Calculated properties

We ran DFT (LDA) on Pca2₁ HfO₂ ((011) film, +1% biaxial strain, homogeneous switching via the tetragonal phase) (remark: the same calculation in r2SCAN+rVV10 missed its lab check; the tetragonal structure is no minimum here, so the path may pass by others; real films switch at far lower fields) and found that its intrinsic E_c from the steepest slope of the path (forward) is 18.4 MV/cm and its intrinsic E_c from the steepest slope of the path (backward) is 18.4 MV/cm.
When polar orthorhombic (Pca21) ZrO2 with Sc on 6.25% of the cation sites and compensating vacancies on 1.56% of the O sites ((111) film at -3% biaxial strain, one quasi-random Zr30Sc2O63 cell, uniform polarization reversal with the polar and spacer layers swapping roles) is calculated with DFT-PBEsol (remark: the same calculation in r2SCAN+rVV10 missed its lab check; real films switch at far lower fields), the intrinsic E_c from the steepest slope of the path (forward) is 11.4 MV/cm and the intrinsic E_c from the steepest slope of the path (backward) is 8.7 MV/cm.